[HISS] an N vacancy with added F near the interface of Si3N4 on the polar faces of GaN, 1.4 Å into the GaN from interface 1, the Ga face, (0001), of GaN against Si3N4 (remark: one site in one model; shallow levels aren't counted): stable charge with the Fermi level at the VBM of GaN = 2 e, stable charge with the Fermi level at the CBM of GaN = 0.00 e